According to r2SCAN meta-GGA, GaRhMoO<sub>6</sub> (space group P4<sub>2</sub>nm, #102) has a V<sub>zz</sub>(Mo) of -1.23 ×10²¹ V/m², a η of the EFG at Mo of 0.93, a magnitude of the Mo quadrupole coupling constant of 0.653 MHz and a highest-frequency Mo NQR line of 0.175 MHz.
At the r2SCAN meta-GGA level, V<sub>3</sub>MoMn<sub>2</sub> (space group P4/mmm, #123) shows a V<sub>zz</sub>(Mo) of 5.69 ×10²¹ V/m², a η of the EFG at Mo of 0.00, a magnitude of the Mo quadrupole coupling constant of 3.02 MHz, a highest-frequency Mo NQR line of 0.907 MHz, a V<sub>zz</sub>(Mn) of -1.64 ×10²¹ V/m² and a η of the EFG at Mn of 0.00.
According to r2SCAN meta-GGA, KZnIn<sub>6</sub> (space group P4/mmm, #123) has a V<sub>zz</sub>(K) of 0.26 ×10²¹ V/m², a η of the EFG at K of 0.00, a magnitude of the K quadrupole coupling constant of 0.376 MHz, a highest-frequency K NQR line of 0.188 MHz, a V<sub>zz</sub>(Zn) of 0.09 ×10²¹ V/m² and a η of the EFG at Zn of 0.00.
According to r2SCAN+U, MgNi<sub>2</sub>O<sub>4</sub> (space group I4<sub>1</sub>/a, #88) has a V<sub>zz</sub>(O) of -6.01 ×10²¹ V/m², a η of the EFG at O of 0.73, a magnitude of the O quadrupole coupling constant of 3.72 MHz and a highest-frequency O NQR line of 1.03 MHz.
At the r2SCAN meta-GGA level, K<sub>2</sub>V<sub>8</sub>O<sub>21</sub> (space group C2/m, #12) shows a V<sub>zz</sub>(K) of 2.29 ×10²¹ V/m², a η of the EFG at K of 0.48, a magnitude of the K quadrupole coupling constant of 3.34 MHz and a highest-frequency K NQR line of 1.74 MHz.
At the r2SCAN meta-GGA level, ThPaSbN<sub>2</sub> (space group I4mm, #107) shows a V<sub>zz</sub>(Th) of 15.0 ×10²¹ V/m², a η of the EFG at Th of 0.00, a magnitude of the Th quadrupole coupling constant of 1131 MHz, a highest-frequency Th NQR line of 339 MHz, a V<sub>zz</sub>(Sb) of -3.01 ×10²¹ V/m² and a η of the EFG at Sb of 0.00.
At the r2SCAN meta-GGA level, Mg<sub>6</sub>ZnGa (space group I4/mmm, #139) shows a V<sub>zz</sub>(Zn) of -0.83 ×10²¹ V/m², a η of the EFG at Zn of 0.00, a magnitude of the Zn quadrupole coupling constant of 2.45 MHz, a highest-frequency Zn NQR line of 0.735 MHz, a V<sub>zz</sub>(Ga) of -2.13 ×10²¹ V/m² and a η of the EFG at Ga of 0.00.
According to r2SCAN meta-GGA, BaCu<sub>4</sub>Ga<sub>4</sub> (space group I4/m, #87) has a V<sub>zz</sub>(Ba) of 11.1 ×10²¹ V/m², a η of the EFG at Ba of 0.00, a magnitude of the Ba quadrupole coupling constant of 63.6 MHz, a highest-frequency Ba NQR line of 31.8 MHz, a V<sub>zz</sub>(Cu) of 4.10 ×10²¹ V/m² and a η of the EFG at Cu of 0.05.